Crystal  Symmetry  System  Method  Remark  Result
Sr<sub>2</sub>Cr<sub>3</sub>As<sub>2</sub>O<sub>2</sub>  C2, #5  Te<sub>As</sub>, sublattice concentration 1/8  GGA-PBEsol  -  density of states within about 0.4 eV of the Fermi energy 0.479 states/eV per atom; electron spin polarization in an energy window around E<sub>F</sub> 35.81 %; net spin magnetization integrated over the cell 13.64 μ_B; highest spin magnetic moment among all atomic sites 2.771 μ_B
Sn2Si4C3Ge3  P1  -  MS0  -  density of states within about 0.4 eV of the Fermi energy 0.174 states/eV per atom
kotulskite (PdTe)  P63/mmc  neutral Pd interstitial, 32-atom cell  OFR2  -  density of states within about 0.4 eV of the Fermi energy 0.546 states/eV per atom
ScHfCo<sub>4</sub>  F-43m, #216  -  OFR2  -  density of states within about 0.4 eV of the Fermi energy 1.288 states/eV per atom
ordered PdAl<sub>0.875</sub>Ga<sub>0.125</sub>  Fd-3m, #227  two solute atoms far from each other  vdW-DF2  -  density of states within about 0.4 eV of the Fermi energy 0.336 states/eV per atom
Sr<sub>2</sub>Zn<sub>4</sub>In<sub>3</sub>Ge  C222, #21  -  AM05  -  density of states within about 0.4 eV of the Fermi energy 0.362 states/eV per atom
Mn<sub>3</sub>CrCo<sub>4</sub>Ge<sub>4</sub>  C2/m, #12  -  r²SCAN  -  density of states within about 0.4 eV of the Fermi energy 0.494 states/eV per atom; electron spin polarization in an energy window around E<sub>F</sub> 3.42 %; highest spin magnetic moment among all atomic sites 3.604 μ_B; MnCoGe–CrCoGe mixing energy (P63/mmc endmembers as reference) 0.947 meV/atom
NbPd<sub>4</sub>  I4/m, #87  -  rev-vdW-DF2  -  density of states within about 0.4 eV of the Fermi energy 0.793 states/eV per atom
Sc14HfTi  Amm2  neutral Sc vacancy (site 1 of 7), 32-atom cell  HISS  -  density of states within about 0.4 eV of the Fermi energy 1.106 states/eV per atom
MgYAu<sub>2</sub>  Fm-3m, #225  In<sub>Au</sub>, sublattice concentration 1/16  HSE12s  -  density of states within about 0.4 eV of the Fermi energy 0.459 states/eV per atom
Pt5Se8Te2  P-3m1  -  TM  -  density of states within about 0.4 eV of the Fermi energy 0.303 states/eV per atom
LaYPd<sub>2</sub>  P4/mmm, #123  Ag<sub>Pd</sub>, sublattice concentration 1/16  GGA-PBEsol  -  density of states within about 0.4 eV of the Fermi energy 0.811 states/eV per atom
ScZr<sub>2</sub>ZnN  P4/mmm, #123  -  r2SCAN+D3(BJ)  -  density of states within about 0.4 eV of the Fermi energy 0.432 states/eV per atom
Sc<sub>6</sub>CoAg<sub>2</sub>  Amm2, #38  Y<sub>Sc</sub> (site 2 of 4), sublattice concentration 1/18  BEEF-vdW  doubtful: the cells may differ in a second way, such as a distortion that only some of them made, so their differences needn't come from the stated change  density of states within about 0.4 eV of the Fermi energy 1.442 states/eV per atom
Si<sub>5</sub>C  P2/m, #10  Va<sub>Si</sub><sup>0</sup> (site 1 of 5), 24 atoms per supercell  GGA-PBEsol  -  density of states within about 0.4 eV of the Fermi energy 0.184 states/eV per atom
Nb<sub>3</sub>Mo  P4/mmm, #123  Va<sub>Nb</sub><sup>0</sup> (next to 4 Mo and 4 Nb), 32 atoms per supercell  r²SCAN  -  density of states within about 0.4 eV of the Fermi energy 1.027 states/eV per atom